Q: What does PET-MAD-S 1.6 (machine-learned potential) give for SnAu$_2$SrBa (C2, monoclinic) (Imm2 ordering, 100% unlike pairs)?
A: The average volume per atom is 28.9 Å^3/atom.

Q: What does LAK give for Ta3V3N10 (Amm2) (+1% biaxial strain in the (001) plane)?
A: The average volume per atom is 12.2 Å^3/atom.